Calculated properties

When interstitial tantalum (Ta_i) diffusion in NbSi2 in P6222 is calculated with RPBE on r²SCAN geometries (remark: not checked against measurements), the migration barrier (along [001]) is 0.85 eV, the migration barrier (in all three dimensions) is 1.11 eV, the solution energy at the highest saddle (against bulk Ta) is 5.44 eV, the energy of the true interstitial above the lowest form, where it takes a host atom's site is 0.10 eV and the migration barrier as a true interstitial, never resting on a host atom's site is 0.75 eV.

We ran LAK with a full core hole on r²SCAN geometries on an O atom (neighbours Zn at 2.00 Å (which has 4 O), Zn at 2.11 Å (4 O), In at 2.15 Å (6 O), In at 2.21 Å (5 O)) in amorphous In-Zn oxide (In:Zn = 1:5) (defect-free, quenched sample 5, 1 eV broadening, energy scale calibrated to ZnO's measured peak) (remark: such values missed their lab check; a learned potential made the glass) and found that its onset of the O K-edge absorption (where the cross-section reaches 0.25 Mb) is 531.41 eV, its centroid of the O K-edge absorption (over 528 to 548 eV) is 538.14 eV, its peak energy of the O K-edge absorption (1st of 2 peaks) is 533.5 eV and its peak energy of the O K-edge absorption (2nd of 2 peaks) is 537.9 eV.

We ran RPBE on Cl diffusion along the coincidence interface of Ru(0001) with Si-terminated 3C-SiC(111) (4:3 coincidence cell, rotation angle 30°, SiC strained by 1.4% and 1.4%) (remark: the same calculation in r2SCAN missed its lab check; an idealized interface) and found that its activation energy including any defect formation (along [2-1-10]) is 2.95 eV, its activation energy including any defect formation (along [01-10]) is 2.95 eV, its activation energy in the easiest direction minus the bulk's is -0.87 eV and its activation energy in the easiest direction minus the bulk's, plus the segregation energy is -2.70 eV.

When the reaction AlCl3(g) + NH2* → NH(AlCl2)* + HCl(g) (exchange with a surface group; the two bonds swap partners) at a surface In atom on otherwise H-terminated InN(0001) (3/4 ML H, with an H-terminated In neighbour, 1.30 nm² supercell) is calculated with HSE06-D3(BJ)//r²SCAN+rVV10 (remark: not checked against measurements; a higher saddle may lie on the way; other bonds change too; the saddle covers only a later part of the step; the saddle may be that of another motion; the surface rearranged as it relaxed), the activation barrier (from an intermediate) is 2.76 eV, the transition-state energy (relative to the separated reactants) is -0.68 eV and the overall barrier (largest rise from any state to a later one, desorption included) is 2.99 eV.

We ran r2SCAN meta-GGA on O vacancy in the vicinity of the a-SiO2/a-La2O3 interface (a-SiO2 side, 0.3 Å from interface 1, local coordination 2 La + 1 Si) (remark: one site in one model; a metastable level in HSE06; the same calculation in HSE06 missed its lab check) and found that its transition level above valence band of amorphous La2O3 (+1/0) is 1.60 eV.

We ran TASK on r²SCAN geometries on Pmc21 MgZnO2 doped with 2.6×10^21 cm^-3 Nb on Mg sites (12.5% substitution) (ordered alloy, periodic dopants in charge state q = 0, undoped lattice parameters from r2SCAN, w/o SOC) (remark: not checked against measurements) and found that its shift on doping of the lowest level into which the conduction band edge splits (majority spin) is -0.418 eV, its spectral weight of the lowest level into which the conduction band edge splits (majority spin) is 39 %, its shift on doping of the second-lowest level into which the conduction band edge splits (majority spin) is -0.351 eV and its spectral weight of the second-lowest level into which the conduction band edge splits (majority spin) is 55 %.

We ran r²SCAN on rescaled RPBE geometries on the point defect Br_i in Co in Fm-3m (ferromagnetic, most favourable site, Br supplied by gas-phase Br2) (remark: not checked against measurements; the small cell strains the interstitial, raising its energy; this functional tends to overestimate metals' moments) and found that its solution energy (without zero-point energy) is 7.07 eV and its solution energy (with zero-point energy from RPBE) is 7.10 eV.

When the reaction N-H* + GaMe3 → N-GaMe2* + CH4 (first ligand exchange) on NH-terminated TiN(111) with NH at every N site of the next layer (surface cell area 0.93 nm²) is calculated with r²SCAN+rVV10 (remark: this method missed its lab check on barriers), the activation barrier (from the adsorbed state) is 0.99 eV, the transition-state energy (relative to the separated reactants) is 0.38 eV, the reverse barrier (from the adsorbed products) is 1.74 eV and the overall barrier (largest rise from any state to a later one, desorption included) is 0.99 eV.